DFT results

At the r2SCAN+rVV10 level, Tl3Y3USe8 in R-3m, no. 166 shows a cohesive energy per atom of 4.75 eV/atom and a density of 6.37 g/cc.

At the r2SCAN meta-GGA level, Na3NpF8 in I4/mmm, no. 139 shows a cohesive energy per atom of 4.58 eV/atom and a density of 4.87 g/cc.

According to r2SCAN meta-GGA, Sr8MgAl2 in Immm, no. 71 has a cohesive energy per atom of 2.13 eV/atom, a density of states at the Fermi energy of 0.43 per eV per atom, an unrenormalised electronic heat capacity coefficient of 11.2 mJ/(mol K²) and a density of 2.88 g/cc.

According to r2SCAN meta-GGA, Cs2RbNp2O7 in P21, no. 4 has a cohesive energy per atom of 5.36 eV/atom and a density of 6.92 g/cc.

According to r2SCAN+rVV10, Pu2N2F7 in Cmmm has a cohesive energy per atom of 5.30 eV/atom and a density of 5.55 g/cc.

According to r2SCAN meta-GGA, La6CuAg in I4/mmm, no. 139 has a cohesive energy per atom of 3.90 eV/atom, a density of states at the Fermi energy of 0.95 per eV per atom, an unrenormalised electronic heat capacity coefficient of 17.92 mJ/(mol K²) and a density of 6.48 g/cc.

At the r2SCAN meta-GGA level, BaSr3Ca3 in R-3, no. 148 shows a cohesive energy per atom of 1.96 eV/atom, a density of states at the Fermi energy of 0.44 per eV per atom, an unrenormalised electronic heat capacity coefficient of 7.28 mJ/(mol K²) and a density of 2.36 g/cc.

At the r2SCAN+rVV10 level, La4C2S in C2/m, no. 12 shows a cohesive energy per atom of 5.92 eV/atom, a density of states at the Fermi energy of 0.36 per eV per atom, an unrenormalised electronic heat capacity coefficient of 5.95 mJ/(mol K²) and a density of 5.68 g/cc.

At the r2SCAN meta-GGA level, Ca3Ni6Sn2 in Im-3m shows a cohesive energy per atom of 3.94 eV/atom, a density of states at the Fermi energy of 0.70 per eV per atom, an unrenormalised electronic heat capacity coefficient of 18.0 mJ/(mol K²), a density of 6.16 g/cc and a spin-orbit-corrected formation energy per atom of -0.239 eV/atom.

According to r2SCAN meta-GGA, SrCa5 in Cm has a cohesive energy per atom of 2.05 eV/atom, a density of states at the Fermi energy of 0.33 per eV per atom and an unrenormalised electronic heat capacity coefficient of 4.74 mJ/(mol K²).

At the r2SCAN meta-GGA level, Mn2ZnGa in Pmmn shows a cohesive energy per atom of 2.86 eV/atom, a density of states at the Fermi energy of 0.50 per eV per atom, an unrenormalised electronic heat capacity coefficient of 4.72 mJ/(mol K²) and a density of 7.18 g/cc.

According to r2SCAN meta-GGA, Ra3Yb2O5Te in P4/mmm, no. 123 has a cohesive energy per atom of 5.18 eV/atom and a density of 8.61 g/cc.

At the r2SCAN meta-GGA level, CsTlNpF6 in P312, no. 149 shows a cohesive energy per atom of 4.69 eV/atom and a density of 5.05 g/cc.

According to r2SCAN meta-GGA, Ca5Al in C2/m, no. 12 has a cohesive energy per atom of 2.39 eV/atom, a density of states at the Fermi energy of 0.69 per eV per atom and an unrenormalised electronic heat capacity coefficient of 9.72 mJ/(mol K²).